Simulation summary

MoSSe, isolated sheet, 180°-twisted bilayer with S in the hollow position / LDA / calculated min. direct gap: 1.085 eV
Bi2Te2S, sheet, two layers, turned 180°, Te over Te / HSE06@PBE / calculated min. direct gap: 1.412 eV
SnBiSbTe4, sheet / HSEsol / calculated min. direct gap: 1.068 eV
bismuth sulfide, isolated sheet, parallel-stacked bilayer with S directly above non-interfacial S / HSE06+D3(BJ) / calculated min. direct gap: 1.299 eV
In2TeSe, isolated sheet, 2L, parallel, top-layer Se over bottom-layer Te / HSE06 / calculated min. direct gap: 1.573 eV
gallium selenide, isolated sheet, 180°-twisted bilayer, Se-on-Se stacking / LDA / calculated min. direct gap: 1.558 eV
ScSbSe2Te, sheet, two layers, parallel, Te over Se / HSE06 (remark: doubtful: the gap is so narrow that the bands may be crossed or inverted) / calculated min. direct gap: 0.064 eV
platinum dioxide, isolated sheet, two monolayers in the same orientation, oxygen above oxygen / PBE+D3(BJ) / calculated min. direct gap: 1.992 eV
Ga2SeS, sheet, two layers, turned 180°, Se over Ga / PBE+D3(BJ) / calculated min. direct gap: 1.747 eV
MoS2, sheet, two layers, parallel, S over S / LDA / calculated min. direct gap: 1.770 eV
lead iodide, isolated sheet, parallel-stacked bilayer with I directly above non-interfacial I / r²SCAN+D3(BJ) / calculated min. direct gap: 2.857 eV
AsSbSe2Te, isolated sheet, two monolayers stacked with a 180° twist, selenium above arsenic / PBE+D3 (remark: doubtful) / calculated min. direct gap: 0.542 eV
MoSeTe, isolated sheet, two monolayers stacked with a 180° twist, tellurium above molybdenum / PBE+D3(BJ) / calculated min. direct gap: 0.861 eV
ScSbSeTe2, isolated sheet / vdW-DF2 / calculated min. direct gap: 1.113 eV
PbSe, sheet / HSE06@PBE / calculated min. direct gap: 2.729 eV
Ga2TeSe, sheet, two layers, parallel, Se over Te / PBE+D3 / calculated min. direct gap: 1.012 eV
copper(I) iodide, isolated sheet, two monolayers in the same orientation, iodine above iodine / HSE03 / calculated min. direct gap: 2.876 eV
indium monosulfide, isolated sheet / PBE+D3(BJ) / calculated min. direct gap: 2.005 eV
molybdenum ditelluride, isolated sheet, 180°-twisted bilayer with Te in the hollow position / r2SCAN / calculated min. direct gap: 1.183 eV
PtSSe, isolated sheet / PBE / calculated min. direct gap: 1.654 eV
gallium(II) sulfide, isolated sheet, 180°-twisted bilayer with S in the hollow position / HSE06@PBE / calculated min. direct gap: 2.992 eV
Bi2SSe2, isolated sheet, two monolayers in the same orientation, selenium above selenium / PBEsol+D3(BJ) / calculated min. direct gap: 0.789 eV
SnBiSbS4, isolated sheet, two monolayers in the same orientation, sulfur above sulfur / LDA / calculated min. direct gap: 0.787 eV
ZrAsBr, isolated sheet, two monolayers stacked with a 180° twist, arsenic above bromine / HSE06@PBE / calculated min. direct gap: 2.018 eV